Calculated properties

According to r²SCAN+U, Ba2Sr4PbFe4O10Br6 (space group No. 115) has a formation energy from the elements of -2.27 eV/atom.
At the r²SCAN level, ZrSi2 (zirconium silicide) (space group No. 137) shows a calculated band gap of 0.00 eV. Measurements on ZrSi2 (phase not stated) find a band gap of 0 eV (metallic, no gap).
According to r²SCAN, Ti4N3 (titanium nitride) (space group No. 12) has a r2SCAN London penetration depth λ_L in the clean limit, including any SOC correction of 62 nm, an intrinsic coherence length ξ_0 (r²SCAN, SOC-corrected where applicable) of 535 nm, a λ × mean-squared phonon energy from r2SCAN (SOC correction included, if any) of 784 meV² and an ω_log of 35.3 meV.
At the GGA-PBEsol level, YRu2GeC (space group Cmcm) shows a net magnetization of 0.00 Bohr magnetons per atom.
According to phonons alone in r²SCAN, at 300 K, Sc2ON (space group No. 129) (spin-orbit: if heavy) has a phonon-limited electrical resistivity at 300 K (r2SCAN, including any spin-orbit correction) of 16.61 μΩ·cm and a r2SCAN electron mean free path at 300 K, including any spin-orbit correction of 8.4 nm.
According to G0W0@r²SCAN, with spin-orbit coupling where it matters, at 300 K, Ga2GeSe (space group I-42d) has a G0W0 electron density-of-states effective mass of 0.06 mₑ.
At the r²SCAN level, Ca2Lu3Zn2N5 (space group I4/mmm) shows a volumetric mass density of 7.87 g/cm^3, an energy above the convex hull of competing phases of 90 meV atom⁻¹, a cohesive energy of 4.98 eV/atom and a DOS at the Fermi level of 0.27 per eV per atom.
At the r²SCAN level, BeSnP2 (space group Pna21) shows a r2SCAN-calculated ε_inf of 9.75.